Lu7Bi8RhO32 (C2, no. 5) by B3LYP -> mean atomic volume 13.0 Å^3/atom
nickeline (NiAs) (P6_3/mmc, no. 194), (10-10) surface, NSP calculation by DFT (r2SCAN) -> surface formation energy 0.90 J/m^2
Sr2RhZn (R3m, no. 160) by DFT (r2SCAN) -> density 4.39 g/cm³, E_compound − E_competing phases -48 meV per atom, cohesive energy (E_coh) 3.00 eV per atom, electronic density of states at the Fermi level N(E_F) 0.80 per eV per atom
LaBiOSe2 (P4/nmm, no. 129) by the study of doping limits (r2SCAN+rVV10, against HSE06's band edges) -> n-type pinning energy below the CBM -0.39 eV, Fermi-level limit for hole doping, measured upward from the top of the valence band 0.17 eV
HfO2 (Pbcn), (110) surface by DFT (r2SCAN) -> surface formation energy 1.56 J/m^2
SrAu5Hg (I-4m2) by DFT (r2SCAN) -> mean atomic volume 20.9 Å^3/atom
MgNi3Rh3P4 (P-6m2, no. 187) by DFT (r2SCAN) -> elastic shear modulus 64 GPa, elastic modulus 174 GPa
Sr3AlGe2 (C2/m) by DFT (r2SCAN) -> bulk modulus K 33 GPa
LiTaO2 (P6_3/mmc, no. 194) by r2SCAN+rVV10 -> bulk modulus K 181 GPa
Sc8Se3S4 (C2/m, no. 12) by r2SCAN+rVV10 -> mean atomic volume 19.5 Å^3/atom
RhIr4 (I4/m) by DFT (r2SCAN) -> bulk modulus K 361 GPa
(110) KGe2N3 surface (Cmc2_1, no. 36) by r2SCAN+rVV10 -> E_vac − E_VBM 3.94 eV
ordered In0.25Ga0.75N (Cm, no. 8) by G₀W₀@r2SCAN, before the exciton -> calculated G0W0 band gap without excitonic effects 2.31 eV
MgAl2GeN4 (I-42m, no. 121) by derived from HSE06, and from the study of doping limits (r2SCAN, against HSE06's band edges) -> Fermi energy range ΔE_F between the two doping limits 1.00 eV
In2SiSe (I-42d) by DFT (r2SCAN) -> magnetic moment 0.00 μB per atom
La2InH2 (I4/mmm, no. 139) by DFT (r2SCAN) -> mean atomic volume 21.5 Å^3/atom
Cd3O2(SO4) (P-1, no. 2) by DFT (r2SCAN) -> magnetic moment 0.00 μB per atom
Rb2SnAs2 (Ibam) by hybrid DFT (HSE06) -> calculated direct band gap 1.87 eV
SrRh4Sb2 (P42/mnm) by DFT (r2SCAN) -> density 9.29 g/cm³, E_compound − E_competing phases 26 meV per atom, cohesive energy (E_coh) 4.64 eV per atom, electronic density of states at the Fermi level N(E_F) 0.65 per eV per atom
α-As4S4, Ge-on-S substitution by r2SCAN+rVV10, against HSE06's band edges -> donor energy level below the bottom of the conduction band 1.76 eV, acceptor energy level E_A measured from the top of the valence band 2.19 eV, energy separation between the deepest defect level and the nearest band edge 0.78 eV
FeZrI6 (P-31c, no. 163) by hybrid DFT (HSE06) -> calculated bandgap 2.42 eV
Ga2GeS (I-42d), neutral S vacancy, S-rich by DFT (r2SCAN) -> formation energy E_f 3.38 eV
Ca2(C2O4)Cl2·2H2O (C2/m, no. 12) by r2SCAN+U, scaled to measurement -> r²SCAN+U emission energy E_em of Mn²⁺ 2.20 eV
SrAg2Ga (Pnma, no. 62) by DFT (r2SCAN) -> magnetic moment 0.00 μB per atom
Ag2ZnSiS4 (I-42m, no. 121) by an optimally tuned hybrid (PBE-based, with a spin-orbit correction) -> calculated energy difference ΔE_g between the smallest direct and fundamental band gaps using the optimally tuned (OT) hybrid 0.12 eV
Ti3AlN (Pm-3m, no. 221) by DFT (r2SCAN) -> formation energy -1.04 eV per atom
BiZr4Te3 (P-6m2) by r2SCAN+D4 -> calculated bandgap 0.00 eV
La3Ga5ZrO14 (P321, no. 150) by DFT (r2SCAN) -> mean atomic volume 13.4 Å^3/atom
(20-1) ZrNb2Te6 surface (C2/m, no. 12) by r2SCAN+D4 -> surface formation energy 0.09 J/m^2
Eu4H9 (I4/mmm) by DFT (r2SCAN) -> magnetic moment 2.08 μB per atom
(011) CaMg2Rh surface (Pnma, no. 62) by DFT (r2SCAN) -> workfunction 2.82 eV
Li2NiMnTi2O8 (C2/m, no. 12), neutral O-site vacancy, O-rich limit by r2SCAN+U -> formation energy E_f 3.12 eV